DFT results

Compound; Space group; System; Functional; Remark; Result
Sc3Fe2RuSi3; Amm2; -; r2SCAN; doubtful: it relaxed to a cell whose proportions differ from the given one's by over 8%; "near-Fermi-level density of states (DOS, window half-width ≈ 0.4 eV) 0.637 states/eV per atom; spin polarization near the Fermi level -28.20 %; largest local magnetic moment (spin contribution) 2.557 μB"
MgPd₃In₃; R3̄m; -; rev-vdW-DF2; -; near-Fermi-level density of states (DOS, window half-width ≈ 0.4 eV) 0.406 states/eV per atom
CsCl-type NiAl; -; Mo_{Al} center, 1 of 16 replaced; TM; -; near-Fermi-level density of states (DOS, window half-width ≈ 0.4 eV) 0.553 states/eV per atom
NbRuPt₂; P4/mmm; -; HSE06; -; near-Fermi-level density of states (DOS, window half-width ≈ 0.4 eV) 0.462 states/eV per atom
La₂SeSTe₄; -; neutral V_{La} center (next to 4 S, 1 Se and 4 Te) in a sheet, periodic cell with 32 atoms; EV93; -; near-Fermi-level density of states (DOS, window half-width ≈ 0.4 eV) 0.366 states/eV per atom
Mn₂Fe₂CoNi₁₁; Pmmm; Cu_{Fe} center, 1 of 4 replaced; r2SCAN; -; "near-Fermi-level density of states (DOS, window half-width ≈ 0.4 eV) 0.626 states/eV per atom; spin polarization near the Fermi level -47.28 %; net spin magnetisation per cell 40.95 μB; largest local magnetic moment (spin contribution) 3.470 μB"
MnNiN₂; I4̄2d; Pt_{Ni} center, 1 of 8 replaced; HSE06; doubtful: the cells may differ in a second way, such as a distortion that only some of them made, so their differences needn't come from the stated change; near-Fermi-level density of states (DOS, window half-width ≈ 0.4 eV) 0.392 states/eV per atom
HfNb₂V₃N₆; P3m1; neutral Hf_{Nb} center (site 2 of 2), periodic cell with 48 atoms; r2SCAN+SOC; -; near-Fermi-level density of states (DOS, window half-width ≈ 0.4 eV) 0.363 states/eV per atom